A neutral Ta-on-Al antisite defect (Ta_Al) in AlTiTaO6 [No. 102] (36 atoms/cell) was studied in DFT (PBEsol) (remark: doubtful: the cell isn't fully relaxed), where its net spin moment of the cell equals 1.897 μB and its largest spin moment on one atom equals 0.365 μB.
Within r2SCAN meta-GGA, substitutional P on the S site (P_S) (next to 2 Cr) in LaCrS3 [No. 62] (1/24 substitution) is found to have a net spin moment of the cell of 23 μB and a largest spin moment on one atom of 2.893 μB.
Within r2SCAN+D3(BJ)-ATM, the neutral P self-interstitial (P_i) in B4PAs2Sb [No. 25] (64 atoms/cell) is found to have a net spin moment of the cell of 0.926 μB and a largest spin moment on one atom of 0.089 μB.
Within DFT (PBEsol), substitutional P on the Sn site (P_Sn) in Sn2TiO4 [No. 135] (1/8 substitution) (remark: doubtful: the cells may be in different spin or electronic states, so their differences needn't come from the stated change) is found to have a net spin moment of the cell of 0.499 μB and a largest spin moment on one atom of 0.143 μB.
Within DFT (PBEsol), a neutral vacant As site (Va_As) in ordered AlP0.75As0.25 [No. 38] (32 atoms/cell) (remark: doubtful: the moment doesn't fit the electron count, so bands are partly filled on this k-mesh) is found to have a net spin moment of the cell of 0.556 μB and a largest spin moment on one atom of 0.037 μB.
A neutral Ca-on-Mn antisite defect (Ca_Mn) in Ca2MnWN4 [No. 31] (32 atoms/cell) was studied in EV93, where its net spin moment of the cell equals 5 μB and its largest spin moment on one atom equals 4.201 μB.
Within DFT (PBEsol), neutral H at an interstitial site (H_i) in KLiRhF6 [No. 149] (27 atoms/cell) is found to have a net spin moment of the cell of 2 μB and a largest spin moment on one atom of 0.486 μB.
A neutral vacant Cl site (Va_Cl) (site 1 of 2) in Na2LiTlCl6 [No. 146] (40 atoms/cell) was studied in DFT (PBEsol), where its net spin moment of the cell equals 1 μB and its largest spin moment on one atom equals 0.257 μB.
Substitutional Cd on the Y site (Cd_Y) (site 1 of 2) in bixbyite yttrium oxide (1/16 substitution) was studied in DFT (PBEsol), where its net spin moment of the cell equals 1 μB and its largest spin moment on one atom equals 0.115 μB.
Within r2SCAN meta-GGA, neutral H at an interstitial site (H_i) in AgVF6 [No. 12] (32 atoms/cell) is found to have a net spin moment of the cell of 1 μB and a largest spin moment on one atom of 0.700 μB.
Within r2SCAN+rVV10, a neutral Cl interstitial in FeWO4Cl [P4/nmm] (28-atom cell) (remark: not the ground state) is found to have a net spin moment of the cell of 19 μB and a largest spin moment on one atom of 3.954 μB.
A neutral Ga-on-As antisite defect (Ga_As) (site 2 of 8) in ordered In0.375Ga0.125Al0.5As [No. 8] (32 atoms/cell) was studied in EV93 (remark: doubtful), where its net spin moment of the cell equals 0.228 μB and its largest spin moment on one atom equals 0.034 μB.
Within r2SCAN+D3(BJ), substitutional Br on the S site (Br_S) (next to 1 Pd and 2 Sn) in PdSnS4 [No. 12] (1/36 substitution) is found to have a net spin moment of the cell of 1 μB and a largest spin moment on one atom of 0.383 μB.
Within OFR2, Sr7TaO8 [I4/mmm] (far pair) (remark: doubtful) is found to have a net spin moment of the cell of 0.370 μB and a largest spin moment on one atom of 0.233 μB.
Substitutional As on the S site (As_S) (site 1 of 4) in Zr2TiVS8 [No. 164] (1/24 substitution) was studied in DFT-LDA (remark: doubtful: the moment doesn't fit the electron count, so bands are partly filled on this k-mesh), where its net spin moment of the cell equals 3.14 μB and its largest spin moment on one atom equals 1.115 μB.
Substitutional Ru on the Ta site (Ru_Ta) in β-lithium orthotantalate [No. 15] (1/4 substitution) was studied in r2SCAN+D3(BJ)-ATM, where its net spin moment of the cell equals 3 μB.